First-principles data

Compound	Symmetry	Case	Method	Remark	Result
HfSiO4	Cmmm	Ag substituting for Si, 1 in 4	MACE-MPA-0 (machine-learned potential)	-	ΔE_sub 8.25 eV
orthorhombic Ge₃Si₅	No. 38	neutral Si-site vacancy (next to 4 Si), under +4.5% of biaxial strain in the (001) plane, 32-atom cell, Ge-rich	DFT-LDA	doubtful: it includes the strain energy of another functional's geometry	defect formation enthalpy ΔHf 3.63 eV
rhombohedral Sb₂SeTe₂	No. 160	-	DFT-LDA	-	directionally averaged hole effective mass (harmonic mean) 0.418 m0
monoclinic Ga₅P₄As	No. 8	-	GLLB-SC	-	directionally averaged hole effective mass (harmonic mean) 0.222 m0
monoclinic Mg₄ZrTiO₈	No. 12	neutral Mg-site vacancy (4-fold site), 28-atom cell	GGA-PBEsol	-	mean radial displacement of the defect's first coordination shell (positive outward) 0.147 Å; maximum host-atom displacement Δr_max 0.231 Å
monoclinic InAl₅N₆	No. 8	neutral N-site vacancy (site 3 of 6), 36-atom cell, from the pure elements	GGA-PBEsol	-	defect formation enthalpy ΔHf 5.87 eV
rhombohedral Bi₂Te₃	No. 166	neutral Te-site vacancy (3-fold site), 35-atom cell, Te-rich	PBE+D3(BJ)	-	defect formation enthalpy ΔHf 1.71 eV
monoclinic BiSbTe₃	No. 8	As-on-Te substitution (next to 1 Bi and 2 Sb), 5.56% As	PBE+D3(BJ)	-	N(E) within ~0.4 eV of EF 0.237 states/eV per atom